First-principles data

Calculations on the (001) facet of orthorhombic Bi2LaSb2 (Cmcm) (4.7 Å slab) with DFT (PBEsol) yield a density of states within about 0.2 eV of the Fermi energy of 0.419 states/eV per atom.

Calculations on a neutral nitrogen interstitial in monoclinic V2Ti5HfN4 (Pm) (supercell size: 36 atoms) with BLYP yield a density of states within about 0.4 eV of the Fermi energy of 0.587 states/eV per atom.

With DFT (r2SCAN), we obtain for an indium atom occupying a gallium lattice site in trigonal GaTaHfC (P-3m1) (substituted fraction x = 1/8) an a of 3.200 Å, a unit cell dimension c of 13.81 Å, an average distance from the impurity site to the 12 nearest atoms of 3.071 Å and an atomic volume change ΔΩ/Ω_0 of 1.203 %.

With DFT (r2SCAN), we obtain for monoclinic Ag3NaFr4S4 (C2/m) an average nearest-neighbor distance around Ag (CN = 2) of 2.367 Å and an average nearest-neighbor distance around Na (CN = 2) of 2.587 Å.

With DFT (r2SCAN), we obtain for the (010) facet of monoclinic Ti2CoS4 (C2/m) (5.0 Å slab) a magnetic moment of 0.4 μB/atom.

Calculations on a tin atom occupying a germanium lattice site (site 1 of 2) in tetragonal Rh2MgSrGe2 (P4mm) (substituted fraction x = 1/8) with DFT (PBEsol) yield a density of states within about 0.4 eV of the Fermi energy of 0.408 states/eV per atom.

With DFT (r2SCAN), we obtain for a neutral aluminum-on-copper antisite defect in tetragonal Al9Cu2Ir (P4/mmm) (supercell size: 48 atoms) a mean radial shift ⟨Δr⟩ of the defect's first neighbours (negative if inward) of 0.040 Å and a maximum change in position of a host atom of 0.051 Å.

With hybrid DFT (HSE06), we obtain for rhombohedral GaNbF6 (R-3) a computed maximum gap around the Fermi energy of 4.146 eV and a computed E_gap (HOMO-LUMO) of 4.146 eV.